{"formula": "amorphous 1:3:6 indium-gallium-zinc oxide", "case": "O atom (neighbours Zn at 1.89 Å (which has 4 O), Zn at 1.91 Å (4 O), Ga at 2.15 Å (4 O), In at 2.44 Å (4 O); 3.12 Å from the defect) at an O vacancy holding one H (charge -1; as H on metal; the missing O was bonded to 1 In, 1 Ga and 2 Zn; nearest metals Zn at 1.9 Å, Zn at 2.0 Å, Ga at 2.0 Å, In at 2.2 Å and Zn at 2.8 Å)", "xc": "DFT-r2SCAN", "remark": "such values missed their lab check; a learned potential made the glass; it may ionize in a larger cell; metals trap two of the electrons, and in HSE06 such forms are almost never as stable as charge +1", "nuclear quadrupole coupling constant C_Q of ¹⁷O [MHz]": 3.19, "quadrupole asymmetry parameter η": 0.49}
{"formula": "reaction Co(acac)2* → Co(acac)* + acac* on Al/Co-terminated CoAl(110)", "case": "acac: acetylacetonate", "xc": "optB88-vdW//rev-vdW-DF2", "remark": "the same calculation in rev-vdW-DF2 missed its lab check", "transition-state energy relative to the gas-phase reactant [eV]": -1.74}
{"formula": "aqueous cleavage of the Si-Si bond of Si(OH)3-SiH2BH3⁻ (a cluster model of boron-doped silicon) by water", "case": "3 additional explicit water molecules, pure water, associative mechanism", "xc": "ωB97M-V/SMD//B3LYP-D4", "remark": "this method missed its lab check; the change with temperature is unreliable", "largest free energy barrier at 80 °C measured from the reactants or any preceding minimum [kJ/mol]": 170.2, "log₁₀(k_TST/s⁻¹) per bond (pure H₂O, 80 °C)": -12.3, "largest free energy barrier at 160 °C measured from the reactants or any preceding minimum [kJ/mol]": 185.9, "log₁₀(k_TST/s⁻¹) per bond (pure H₂O, 160 °C)": -9.5}
{"formula": "clean Al(111)", "case": "reacted XeF2 (split into Xe (with no bond to the surface) and 2 × F (on Al)), surface concentration Γ = 0.91 nm⁻²", "xc": "r²SCAN on r²SCAN+rVV10 geometries", "remark": "other products may be lower", "Φ_(surface+adsorbate) [eV]": 4.81}
{"formula": "elementary step AlCl3* → AlCl2* + Cl* on the Al termination of Al3Ti(110) at 8.6 nm⁻² Br precoverage", "case": "1.4 nm² surface supercell", "xc": "rev-vdW-DF2", "remark": "this method missed its lab check on clean surfaces' barriers; the layer has a lower arrangement that the search missed; the surface itself rearranges; the layer rearranges into a higher form than its reference, and a lower one may exist; may include a further rebuilding of the surface; only an estimate, as no saddle converged", "transition-state energy relative to the gas-phase reactant [eV]": 0.36}
{"formula": "amorphous Ga-Zn mixed oxide with a molar Ga-to-Zn ratio of 1:1", "case": "Ga atom (bonded to 4 O; 3.67 Å from the defect) at an O vacancy holding two H (charge 0; as two H on metals; the missing O was bonded to 2 Ga and 1 Zn; nearest metals Ga at 1.7 Å, Ga at 2.9 Å, Ga at 3.1 Å, Zn at 3.6 Å and Ga at 3.7 Å)", "xc": "DFT-r2SCAN", "remark": "such values missed their lab check; a learned potential made the glass; includes a lasting rearrangement of the glass", "quadrupole interaction constant C_Q of the ⁷¹Ga nucleus [MHz]": -8.9, "quadrupole asymmetry parameter η": 0.49}
{"formula": "indium gallium zinc oxide (InGaZnO4)", "sg": "P2/m", "case": "F interstitial paired with a F interstitial, ordered cation arrangement, net magnetization 1 μB (q = -1), 0 μB (q = -2), local-minimum rather than ground-state structure for q = -2", "xc": "DFT-r2SCAN", "remark": "one charge is never the lowest (negative U); such values missed their lab check", "Franck–Condon shift d_FC in charge state -1, from the geometry of charge state -2 [eV]": 0.67, "S (q = -1, from the q = -2 geometry)": 19, "effective phonon frequency ħΩ for charge state -1 in the -1/-2 configuration coordinate diagram [meV]": 27, "Franck–Condon shift d_FC in charge state -2, from the geometry of charge state -1 [eV]": 0.89, "S (q = -2, from the q = -1 geometry)": 24, "effective phonon frequency ħΩ for charge state -2 in the -1/-2 configuration coordinate diagram [meV]": 31}
{"formula": "amorphous 1:1:4 indium-gallium-zinc oxide", "case": "Zn atom (with a share of the trapped electrons; neighbours O at 1.99, 1.99 and 2.10 Å; nearest metal In at 2.63 Å; 2.35 Å from the defect) at interstitial H (charge -1; as a hydroxyl; nearest metals Zn at 2.3 Å, Zn at 2.7 Å, Zn at 2.7 Å, Ga at 2.8 Å and In at 2.8 Å)", "xc": "LAK ΔSCF on r²SCAN geometries", "remark": "not checked against measurements; a learned potential made the glass; metals trap two of the electrons, and in HSE06 such forms are almost never as stable as charge +1; includes a lasting rearrangement of the glass; without the cell's charged background, about 0.2 eV higher per unit of positive charge", "Zn 2p core-level binding energy shift relative to the Zn average in the defect-free film [eV]": 0.30}
{"formula": "SiO2(101) (α-cristobalite, 4.9 single silanols/nm²)", "case": "band of the C-C stretch of CH2 bonded to two C (mixed with the rock of CH2 bonded to two C; wag of CH2 bonded to two C; the highest in wavenumber of 4 such; one mode per cell) at the reacting site after the step O-H* + Ir(EtCp)(cod) → O-Ir(cod)* + EtCpH (cod = 1,5-cyclooctadiene), 1.6 nm² per periodic cell", "xc": "r²SCAN+rVV10", "remark": "such values missed their lab check in r2SCAN+rVV10; the product may have lower forms", "harmonic frequency [cm-1]": 1099}
{"formula": "Ge vacancy defect near the (001) Ge/HfO2 interface", "case": "HfO2/Ge(001) interface 1 at the upper face of the Ge, 3.2 Å deep in Ge, site with Ge coordination number 4", "xc": "DFT-HSE06", "remark": "one site in one model", "net spin magnetic moment in charge state +2 [Bohr magnetons]": 0.00, "shortest Ge-Ge distance across the vacancy in charge state +2 [angstrom]": 3.34}
{"formula": "(10-10) facet of LaCl3", "case": "reaction La(PF3)2* + 3 Cl* → La vacancy + LaCl3(PF3)2(g) at a top La atom (originally bonded to 8 Cl), 1.96 nm² slab cell", "xc": "RPBE//r²SCAN+rVV10", "remark": "not checked against measurements; a state may be metastable", "energy cost of releasing the etch product from the surface into the gas phase [eV]": 0.73}
{"formula": "hydroxylated (0001) slab of hexagonal La2O3 (OH coverage: 10.0 nm⁻²)", "case": "surface O atom (bonded to 3 La, and to Al of the adsorbate; 0.3 Å below the adsorbate-free surface's top heavy atom; one of 2 alike) beside the adsorbed product of the step O-H* + O-AlMe(OiPr)* → (O)2Al(OiPr)* + CH4 (earlier: AlMe2(OiPr) monomer binds at O-H and loses Me as CH4), surface concentration Γ = 0.83 nm⁻²", "xc": "HSE06 ΔSCF on r²SCAN+rVV10 geometries", "remark": "its lab check passed, but had no case like this; one of several forms of this termination; the surface is metastable, as it has a lower form; the substrate's O line converged slowly; the product may have lower forms; a little less sure, as it converged slowly", "E_B(O 1s) − E_B(substrate O 1s) [eV]": 0.65}
{"formula": "MgO", "sg": "Fm-3m", "case": "Rh on Mg's site, charge +2, spin 1/2, about D4h symmetry, nucleus: Mg with 6 O at 2.05 to 2.15 Å, 3.03 Å from the atom with the most spin, mean of 4 alike", "xc": "DD-PBE0 on HSE06 geometries", "remark": "the isotropic part lacks core polarization", "isotropic hyperfine constant a(²⁵Mg) [MHz]": -1.55, "anisotropic ²⁵Mg hyperfine coupling constant b (A∥ = a + 2b) [MHz]": -0.32}
{"formula": "aqueous cleavage of the Si-H bond of SiH-H on an edge of a ten-atom cage cut from silicon and capped with H, as on a (100) face (a cluster model of silicon) by F⁻ with NH4⁺", "case": "direct mechanism with no adduct intermediate, 3 additional explicit waters, preformed etchant complex at 1 mol/L", "xc": "B3LYP-D4/C-PCM", "remark": "this method missed its lab check; a lower path may exist", "Gibbs free energy rise ΔG (25 °C, between the two barrier-defining points of ωB97M-V) [kJ/mol]": 112.6}
{"formula": "loss of one H atom from adsorbed HCOOH to the Ru(0001) surface, leaving HCOO* and H*, at a CH3 precoverage of 5.9 per nm²", "case": "slab cell with a surface area of 1.02 nm²", "xc": "harmonic transition-state theory on RPBE//rev-vdW-DF2", "log10 of the forward rate coefficient in s⁻¹ at 200 °C": 12.1, "log10 of the forward rate coefficient in s⁻¹ at 300 °C": 12.3, "log10 of the forward rate coefficient in s⁻¹ at 400 °C": 12.5, "log10 of the backward rate constant in site⁻¹ s⁻¹ at 300 °C and unit coverages": 2.5}
{"formula": "ordered In0.5Ga0.5As", "case": "lattice As atom given an initial recoil energy, zinc blende with CuAu ordering, recoil atom bonded to 2 Ga and 2 In, 144-atom cell, T = 0 K, recoil about 3° off [-1-1-1], 2° away from the closest nearest-neighbour bond direction, passing 0.1 Å from the In atom 2.6 Å ahead, one MD trajectory, recoil energy 11.9 eV", "xc": "r²SCAN molecular dynamics", "distance between the recoiling atom and its original site 676.32 fs into the recoil [angstrom]": 0.06}